Simulation summary

compound; symmetry; theory; lowest optical-branch frequency at the BZ center (negative for an imaginary mode) [cm^-1]
Ge₉C; Cm, no. 8; PET-MAD-S 1.6 (machine-learned potential); 74.51